{"formula": "Ge3 Si2 Sn1", "sg": "I4̄m2", "case": "(100) slab, 6.1 Å film, hydrogen-capped", "xc": "DFT (LDA)", "remark": "doubtful: it includes the strain energy of another functional's geometry", "E_surf with the bulk solid and H₂ molecules as reference states [J/m^2]": 0.112}
{"formula": "Si3GeSn2", "sg": "Imm2", "case": "(100) surface, 6.2 Å film, hydrogen-capped", "xc": "PET-OMat-S (machine-learned potential)", "E_surf with the bulk solid and H₂ molecules as reference states [J/m^2]": 0.163}
{"formula": "Ge1 Sn3", "sg": "P3m1", "case": "(112̄0) slab, 9.1 Å film, hydrogen-capped", "xc": "PBE+D3(BJ)", "E_surf with the bulk solid and H₂ molecules as reference states [J/m^2]": 0.550}
{"formula": "Ge-I", "case": "(001) slab, 4.3 Å film, hydrogen-capped", "xc": "DFT-PBE", "E_surf with the bulk solid and H₂ molecules as reference states [J/m^2]": 0.590}
{"formula": "zinc-blende SiGe", "case": "(110) slab, 9.9 Å film, hydrogen-capped", "xc": "SevenNet-0 (machine-learned potential)", "E_surf with the bulk solid and H₂ molecules as reference states [J/m^2]": 0.138}
{"formula": "Ge1 Si4 Sn1", "sg": "Imm2", "case": "(010) slab, 4.0 Å film, hydrogen-capped", "xc": "PW91", "remark": "doubtful: it includes the strain energy of another functional's geometry", "E_surf with the bulk solid and H₂ molecules as reference states [J/m^2]": 0.073}
{"formula": "zinc-blende SnC", "sg": "F-43m", "case": "(110) surface, 7.2 Å film, hydrogen-capped", "xc": "DFT-PBE", "E_surf with the bulk solid and H₂ molecules as reference states [J/m^2]": -0.237}
{"formula": "Ge4 Si1", "sg": "C2/m", "case": "(100) slab, 17.1 Å film, hydrogen-capped", "xc": "SevenNet-l3i5 (machine-learned potential)", "remark": "doubtful: the cell's symmetry or starting geometry may have kept it from a lower structure", "E_surf with the bulk solid and H₂ molecules as reference states [J/m^2]": 0.511}
{"formula": "Ge3 Si1", "sg": "P3m1", "case": "(112̄0) slab, 11.9 Å film, hydrogen-capped", "xc": "DFT-PBE", "remark": "doubtful: it includes the strain energy of another functional's geometry", "E_surf with the bulk solid and H₂ molecules as reference states [J/m^2]": 0.301}
{"formula": "SnGe", "sg": "R-3m", "case": "(0001) surface, 14.4 Å film, hydrogen-capped", "xc": "DFT-PBE", "E_surf with the bulk solid and H₂ molecules as reference states [J/m^2]": 0.419}
{"formula": "C", "sg": "R-3", "case": "(10-11) surface, 7.1 Å film, hydrogen-capped", "xc": "DFT-r2SCAN", "E_surf with the bulk solid and H₂ molecules as reference states [J/m^2]": -1.678}
{"formula": "Ge1 Si3", "sg": "C2/m", "case": "(001) slab, 6.7 Å film, hydrogen-capped", "xc": "DFT-PBE", "E_surf with the bulk solid and H₂ molecules as reference states [J/m^2]": 0.488}
{"formula": "Si3 Sn1", "sg": "Pmn2₁", "case": "(100) slab, 8.1 Å film, hydrogen-capped", "xc": "PET-OMAD-S (machine-learned potential)", "E_surf with the bulk solid and H₂ molecules as reference states [J/m^2]": 0.177}
{"formula": "Si-III", "case": "(110) slab, 4.7 Å film, hydrogen-capped", "xc": "DFT-PBEsol", "E_surf with the bulk solid and H₂ molecules as reference states [J/m^2]": 0.134}
{"formula": "Ge1 Si5", "sg": "P3m1", "case": "(112̄0) slab, 3.9 Å film, hydrogen-capped", "xc": "optB88-vdW", "remark": "doubtful: it includes the strain energy of another functional's geometry", "E_surf with the bulk solid and H₂ molecules as reference states [J/m^2]": 0.183}
{"formula": "3C-SiC", "sg": "F-43m", "case": "(110) surface, 9.3 Å film, hydrogen-capped", "xc": "DFT-r2SCAN", "remark": "doubtful: it includes the strain energy of another functional's geometry", "E_surf with the bulk solid and H₂ molecules as reference states [J/m^2]": -0.046}
{"formula": "Ge2 Si1", "sg": "C2/c", "case": "(001) slab, 6.5 Å film, hydrogen-capped", "xc": "PET-MAD-S 1.6 (machine-learned potential)", "E_surf with the bulk solid and H₂ molecules as reference states [J/m^2]": 0.303}
{"formula": "Si1 Sn1", "sg": "Pmma", "case": "(001) slab, 18.3 Å film, hydrogen-capped", "xc": "DFT-PBE", "E_surf with the bulk solid and H₂ molecules as reference states [J/m^2]": 0.843}
{"formula": "Ge1 Si1 Sn1", "sg": "Imm2", "case": "(100) slab, 6.2 Å film, hydrogen-capped", "xc": "DFT-PBEsol", "E_surf with the bulk solid and H₂ molecules as reference states [J/m^2]": 0.244}
{"formula": "Ge3 Sn1", "sg": "C2/m", "case": "(110) slab, 11.9 Å film, hydrogen-capped", "xc": "DFT-r2SCAN", "remark": "doubtful: it includes the strain energy of another functional's geometry", "E_surf with the bulk solid and H₂ molecules as reference states [J/m^2]": 0.392}
{"formula": "hexagonal diamond Sn", "case": "(0001) slab, 3.8 Å film, hydrogen-capped", "xc": "vdW-DF-C09", "E_surf with the bulk solid and H₂ molecules as reference states [J/m^2]": 0.373}
{"formula": "Ge2 Si1 Sn1", "sg": "R3m", "case": "(112̄0) slab, 8.4 Å film, hydrogen-capped", "xc": "LAK", "remark": "doubtful: it includes the strain energy of another functional's geometry", "E_surf with the bulk solid and H₂ molecules as reference states [J/m^2]": 0.134}
{"formula": "Ge1 Si7", "sg": "Cmm2", "case": "(010) slab, 4.7 Å film, hydrogen-capped", "xc": "DFT-PBEsol", "remark": "doubtful: it includes the strain energy of another functional's geometry", "E_surf with the bulk solid and H₂ molecules as reference states [J/m^2]": 0.414}
{"formula": "Ge1 Si2 Sn1", "sg": "P3m1", "case": "(112̄0) slab, 6.1 Å film, hydrogen-capped", "xc": "DFT-PBEsol", "E_surf with the bulk solid and H₂ molecules as reference states [J/m^2]": 0.218}
{"formula": "Ge3 Si1 Sn2", "sg": "P3m1", "case": "(112̄0) slab, 6.4 Å film, hydrogen-capped", "xc": "DFT-PBE", "E_surf with the bulk solid and H₂ molecules as reference states [J/m^2]": 0.289}